{"compound": "WSi2", "system": "(3 2 -1) facet, C11b structure, unreconstructed, vicinal to (110), second lowest-energy edge termination in PBEsol at midway chemical potentials, whose least coordinated atom is Si with 5 neighbours, with 1 more Si atom per period than the crystal and its terraces would have", "method": "PBEsol", "remark": "not checked against measurements", "work function φ [eV]": 4.78}